DFT results

| compound | space group | system | functional | remark | result | experiment |
|---|---|---|---|---|---|---|
| tetragonal LaRu<sub>2</sub>In<sub>2</sub>B | P4/mmm | - | r2SCAN meta-GGA | - | density of states within about 0.2 eV of the Fermi level 0.333 states/eV per atom | - |
| tetragonal Ti<sub>3</sub>Pd<sub>5</sub> | P4/mmm | +2.4% uniaxial strain along [100], other dimensions held | AM05 | - | density of states within about 0.2 eV of the Fermi level 0.715 states/eV per atom | - |
| cubic NpCo<sub>2</sub> | Fd-3m | - | DFT (PBEsol) | doubtful: the run may have ended in a false, metastable or unconverged electronic or spin state | density of states within about 0.2 eV of the Fermi level 2.342 states/eV per atom; largest spin moment on one atom 0.000 μB | ordered moment = 0.5 μB (cubic Laves phase (MgCu2 type), for Np, neutron diffraction or Mössbauer) |
| La2Ni2SnSiAs2 | P4mm | - | DFT (PBEsol) | - | density of states within about 0.2 eV of the Fermi level 0.616 states/eV per atom | - |
| rhombohedral Mg<sub>2</sub>CoZn<sub>3</sub> | R-3m | +1.2% shear strain between [11-20] and [1-100] | r2SCAN+rVV10 | - | density of states within about 0.2 eV of the Fermi level 0.476 states/eV per atom; energy relative to the unstrained cell 0.399 meV/atom; shear stress 0.713 GPa | - |
| monoclinic AuBi | P2<sub>1</sub>/m | - | r2SCAN meta-GGA | - | density of states within about 0.2 eV of the Fermi level 0.399 states/eV per atom; mean Fermi velocity 10.79 10⁵ m/s | - |
| tetragonal Au<sub>3</sub>Pd | I4/mmm | - | r2SCAN+SOC | - | density of states within about 0.2 eV of the Fermi level 0.315 states/eV per atom; mean Fermi velocity 9.345 10⁵ m/s | - |
| tetragonal Fe<sub>3</sub>GeO<sub>4</sub> | I-42m | at 3 GPa | OFR2 | not the ground state | density of states within about 0.2 eV of the Fermi level 0.468 states/eV per atom; spin polarisation near the Fermi level -99.99 %; largest spin moment on one atom 3.621 μB | - |
| monoclinic MgCd<sub>2</sub>Hg<sub>2</sub>Te<sub>5</sub> | C2/m | - | DFT-LDA | - | density of states within about 0.2 eV of the Fermi level 0.445 states/eV per atom | - |
| tetragonal SrRu<sub>2</sub>Pb<sub>2</sub> | I4/mmm | - | PBEsol+SOC | - | density of states within about 0.2 eV of the Fermi level 0.614 states/eV per atom | - |
| tetragonal TiW<sub>2</sub>Al<sub>2</sub> | P4/mbm | - | MS-B86bl | - | density of states within about 0.2 eV of the Fermi level 0.365 states/eV per atom | - |
| trigonal In<sub>3</sub>GaN<sub>3</sub>Sb | P3m1 | +0.5% uniaxial strain along [0001] | rev-vdW-DF2 | - | density of states within about 0.2 eV of the Fermi level 0.229 states/eV per atom; energy relative to the unstrained cell 0.033 meV/atom; uniaxial stress, positive in tension 0.267 GPa | - |
| Fe6Si | R-3m | at 2.5 GPa | OFR2 | - | density of states within about 0.2 eV of the Fermi level 0.824 states/eV per atom; spin polarisation near the Fermi level 14.70 %; largest spin moment on one atom 2.283 μB | - |
| cubic InFeIr<sub>2</sub> | Fm-3m | - | DFT-LDA | - | density of states within about 0.2 eV of the Fermi level 0.977 states/eV per atom; mean Fermi velocity 1.919 10⁵ m/s; spin polarisation near the Fermi level -80.13 %; largest spin moment on one atom 3.026 μB | - |
| rhombohedral MgMn<sub>4</sub>Ga<sub>3</sub> | R-3m | - | DFT (PBEsol) | - | density of states within about 0.2 eV of the Fermi level 0.662 states/eV per atom; spin polarisation near the Fermi level -53.49 %; largest spin moment on one atom 2.144 μB | - |
| monoclinic Zn<sub>2</sub>GaAl | C2/m | -2.4% biaxial strain in the (001) plane | HSE06 hybrid DFT | doubtful: the k-mesh, or the interpolation on it, may be too coarse | density of states within about 0.2 eV of the Fermi level 0.257 states/eV per atom; mean Fermi velocity 15.25 10⁵ m/s | - |
| Sc2O | P-3m1 | - | r2SCAN+rVV10 | - | density of states within about 0.2 eV of the Fermi level 0.896 states/eV per atom; mean Fermi velocity 2.722 10⁵ m/s | - |
| monoclinic Ag<sub>3</sub>In<sub>2</sub> | C2/m | - | vdW-DF3-opt2 | - | density of states within about 0.2 eV of the Fermi level 0.297 states/eV per atom | - |
| Ta | Im-3m | +2.25% shear strain between [001] and [110] | BEEF-vdW | - | density of states within about 0.2 eV of the Fermi level 1.397 states/eV per atom; mean Fermi velocity 5.685 10⁵ m/s; energy relative to the unstrained cell 2.039 meV/atom; shear stress 1.667 GPa | - |
| tetragonal CoNi<sub>2</sub>Ge | P4/mmm | - | DFT-LDA | - | density of states within about 0.2 eV of the Fermi level 1.089 states/eV per atom; mean Fermi velocity 1.624 10⁵ m/s; spin polarisation near the Fermi level -22.73 %; shear modulus (Hill average) 112.5 GPa; Young's modulus (Hill average) 292.4 GPa; elastic constant C11 349.1 GPa | - |
| tetragonal VNi | P4/mmm | +1% uniaxial strain along [001] | WC | - | density of states within about 0.2 eV of the Fermi level 0.915 states/eV per atom; mean Fermi velocity 3.644 10⁵ m/s; energy relative to the unstrained cell 0.714 meV/atom; uniaxial stress, positive in tension 2.663 GPa | - |
| orthorhombic Ti<sub>2</sub>V<sub>4</sub>Pd<sub>3</sub> | Fmm2 | +4.5% shear strain between [010] and [001] | HSE06 hybrid DFT | - | density of states within about 0.2 eV of the Fermi level 0.719 states/eV per atom; energy relative to the unstrained cell 7.757 meV/atom; shear stress 3.626 GPa | - |
| Ta4RhFe3 | P4/mmm | - | r2SCAN meta-GGA | - | density of states within about 0.2 eV of the Fermi level 0.788 states/eV per atom; spin polarisation near the Fermi level 37.75 %; shear modulus (Hill average) 66.45 GPa; Young's modulus (Hill average) 181.1 GPa; elastic constant C11 306.5 GPa; elastic constant C12 175.9 GPa | - |
| NbS | P-6m2 | +2% biaxial strain in the (10-10) plane | r2SCAN meta-GGA | - | density of states within about 0.2 eV of the Fermi level 0.626 states/eV per atom; mean Fermi velocity 5.689 10⁵ m/s; energy relative to the unstrained cell 14.20 meV/atom; mean in-plane stress, positive in tension 6.998 GPa | - |
| monoclinic FeCoPdNi | P2/m | +1% biaxial strain in the (001) plane | WC | - | density of states within about 0.2 eV of the Fermi level 0.940 states/eV per atom; mean Fermi velocity 3.130 10⁵ m/s; spin polarisation near the Fermi level -68.81 %; largest spin moment on one atom 2.919 μB; energy relative to the unstrained cell 3.390 meV/atom; mean in-plane stress, positive in tension 4.376 GPa | - |
| PdPtSi2 | P4mm | - | DFT (PBEsol) | - | density of states within about 0.2 eV of the Fermi level 0.188 states/eV per atom; mean Fermi velocity 7.388 10⁵ m/s | - |
| rhombohedral Pt | R-3m | +2% biaxial strain in the (0001) plane, other dimensions held | optB88-vdW | - | density of states within about 0.2 eV of the Fermi level 1.998 states/eV per atom; mean Fermi velocity 3.203 10⁵ m/s | - |
| 1T-ZrTe<sub>2</sub> | - | +2% uniaxial strain along [11-20], other dimensions held | DFT-LDA | - | density of states within about 0.2 eV of the Fermi level 0.304 states/eV per atom; mean Fermi velocity 4.097 10⁵ m/s | - |
| rhombohedral Ti<sub>3</sub>MoB<sub>4</sub> | R-3m | - | DFT (PBEsol) | - | density of states within about 0.2 eV of the Fermi level 0.395 states/eV per atom | - |
| CeIrAl4Ga2 | P4/mmm | +4.5% shear strain between [110] and [001] | HSE06 hybrid DFT | - | density of states within about 0.2 eV of the Fermi level 0.353 states/eV per atom; energy relative to the unstrained cell 8.357 meV/atom; shear stress 3.271 GPa | - |
| tetragonal Nb<sub>5</sub>IrGa<sub>2</sub> | I4/mmm | - | r2SCAN meta-GGA | - | density of states within about 0.2 eV of the Fermi level 0.902 states/eV per atom | - |
| monoclinic Ni<sub>3</sub>Sb<sub>4</sub> | C2/m | at 5 GPa | MVS | - | density of states within about 0.2 eV of the Fermi level 0.463 states/eV per atom | - |